Formula & observed & Method & Remark & net spin moment [μB per atom] \\
\hline
isoferroplatinum (FePt$_{3}$) & FePt3 (disordered, Fm-3m): saturation moment per atom 1 μB (disordered by plastic deformation, 24.9 at.% Fe) & rSCAN & not the ground state & 1.2 \\